DFT results

As_Te (next to 1 In and 2 Sb) in a sheet of Bi1 In1 Sb2 Te6 (1 in 12) was studied in LDA, where its largest local spin magnetic moment μ_spin equals 0.103 μB.
A (010)-oriented film of O4 Ti1 V1 (about 8 Å thick ({100} on the underlying tetragonal axes)) was studied in PBEsol, where its largest local spin magnetic moment μ_spin equals 0.789 μB.